DFT results

Within r2SCAN+rVV10, defect chalcopyrite HgIn₂Se₄ is found to have a magnetization M of 0.00 μB/atom.